| Formula | Space group | Theory | Remark | Bulk over shear modulus | Longitudinal sound speed [km/s] | Transverse sound speed [km/s] | Mean sound speed [km/s] | Debye temperature [K] | Minimum lattice thermal conductivity [W/(m K)] |
|---|---|---|---|---|---|---|---|---|---|
| tetragonal BiPr2O2 | No. 139 | DFT (r2SCAN) | metallic, and in good metals electrons carry most of the heat | 2.09 | 3.82 | 2.07 | 2.31 | 241 | 0.55 |
| Pt2MnAl | P4/mmm | DFT (r2SCAN) | metallic, and in good metals electrons carry most of the heat | 2.17 | 4.74 | 2.53 | 2.83 | 345 | 0.92 |
| cubic InAuCuMg | No. 216 | DFT (r2SCAN) | metallic, and in good metals electrons carry most of the heat | 4.53 | 3.62 | 1.50 | 1.69 | 195 | 0.55 |
| orthorhombic Ga2PtMgSr | No. 44 | DFT (r2SCAN) | metallic, and in good metals electrons carry most of the heat | 2.52 | 3.82 | 1.95 | 2.18 | 234 | 0.56 |